DFT results

Formula, Space group, System, Theory, Remark, Result
Zr, P63/mmc, "Os migration by the vacancy mechanism, on Zr's site, paired with a vacancy of Zr", optB86b-vdW on r2SCAN geometries, the same calculation in r2SCAN missed its lab check on differences between solutes, activation energy of diffusion with equilibrium vacancies 2.94 eV; activation energy of diffusion at a fixed vacancy concentration 0.77 eV
WC, P-6m2, "Os migration by the vacancy mechanism, on W's site, paired with a vacancy of W, rich limits set by the pure elements or spontaneous vacancies, ignoring other compounds", PBEsol on r2SCAN geometries, the same calculation in r2SCAN missed its lab check; diffusion in real samples may be far faster, activation energy of diffusion with equilibrium vacancies (W-rich) 10.73 eV; activation energy of diffusion with equilibrium vacancies (C-rich) 10.24 eV
HfC, Fm-3m, "Ga migration by the vacancy mechanism, on Hf's site, paired with a vacancy of Hf, rich limits set by the pure elements or spontaneous vacancies, ignoring other compounds", optB86b-vdW on r2SCAN geometries, the same calculation in r2SCAN missed its lab check; a lower resting form isn't counted; a lower path may be missing; diffusion in real samples may be far faster, activation energy of diffusion with equilibrium vacancies (Hf-rich) 11.21 eV; activation energy of diffusion with equilibrium vacancies (C-rich) 9.79 eV
NbAl3, No. 139, "vacancy-assisted gold migration, at an Al lattice site with a paired Al vacancy, rich limits bounded by the pure elements or by spontaneously forming vacancies, no competing compounds included", RPBE on r2SCAN geometries, the same calculation in r2SCAN missed its lab check; diffusion in real samples may be far faster, activation energy of diffusion with equilibrium vacancies (Nb-rich) 3.12 eV; activation energy of diffusion with equilibrium vacancies (Al-rich) 3.68 eV
OsAl, No. 221, "vacancy-assisted lanthanum migration, at an Al lattice site with a paired Al vacancy, rich limits bounded by the pure elements or by spontaneously forming vacancies, no competing compounds included", PBEsol on r2SCAN geometries, the same calculation in r2SCAN missed its lab check; an upper bound; diffusion in real samples may be far faster, activation energy of diffusion with equilibrium vacancies (Os-rich) 5.80 eV; activation energy of diffusion with equilibrium vacancies (Al-rich) 6.50 eV
Ta2N, P-31m, "Pt migration by the vacancy mechanism, on Ta's site, paired with a vacancy of Ta, rich limits set by the pure elements or spontaneous vacancies, ignoring other compounds", r2SCAN meta-GGA, this method missed its lab check; diffusion in real samples may be far faster, activation energy of diffusion with equilibrium vacancies (Ta-rich) 5.72 eV; activation energy of diffusion with equilibrium vacancies (N-rich) 4.17 eV
RuTi, Pm-3m, "Y migration by the vacancy mechanism, on Ti's site, paired with a vacancy of Ti, rich limits set by the pure elements or spontaneous vacancies, ignoring other compounds", optB86b-vdW on r2SCAN geometries, the same calculation in r2SCAN missed its lab check; an upper bound; diffusion in real samples may be far faster, activation energy of diffusion with equilibrium vacancies (Ru-rich) 4.31 eV; activation energy of diffusion with equilibrium vacancies (Ti-rich) 5.84 eV
TaN, No. 187, "vacancy-assisted germanium migration, at a N lattice site with a paired N vacancy, rich limits bounded by the pure elements or by spontaneously forming vacancies, no competing compounds included", RPBE on r2SCAN geometries, the same calculation in r2SCAN missed its lab check; may not be converged with the cell's size; diffusion in real samples may be far faster, activation energy of diffusion with equilibrium vacancies (Ta-rich) 5.98 eV; activation energy of diffusion with equilibrium vacancies (N-rich) 7.87 eV
HfN, Fm-3m, "Zr migration by the vacancy mechanism, on Hf's site, paired with a vacancy of Hf, rich limits set by the pure elements or spontaneous vacancies, ignoring other compounds", optB86b-vdW on r2SCAN geometries, the same calculation in r2SCAN missed its lab check; diffusion in real samples may be far faster, activation energy of diffusion with equilibrium vacancies (Hf-rich) 6.43 eV; activation energy of diffusion with equilibrium vacancies (N-rich) 4.78 eV
Mo3Si, No. 223, "vacancy-assisted zirconium migration, at a Mo lattice site with a paired Mo vacancy, rich limits bounded by the pure elements or by spontaneously forming vacancies, no competing compounds included", r2SCAN meta-GGA, this method missed its lab check; diffusion in real samples may be far faster, activation energy of diffusion with equilibrium vacancies (Mo-rich) 5.31 eV; activation energy of diffusion with equilibrium vacancies (Si-rich) 4.87 eV
NiSi2, No. 225, "vacancy-assisted titanium migration, at a Ni lattice site with a paired Ni vacancy, rich limits bounded by the pure elements or by spontaneously forming vacancies, no competing compounds included", optB86b-vdW on r2SCAN geometries, the same calculation in r2SCAN missed its lab check; an upper bound; diffusion in real samples may be far faster, activation energy of diffusion with equilibrium vacancies (Ni-rich) 3.47 eV; activation energy of diffusion with equilibrium vacancies (Si-rich) 2.49 eV
Os, No. 194, "vacancy-assisted calcium migration, replacing osmium, with an osmium-site vacancy as its partner", r2SCAN meta-GGA, this method missed its lab check on differences between solutes, activation energy of diffusion with equilibrium vacancies 5.45 eV; activation energy of diffusion at a fixed vacancy concentration 2.18 eV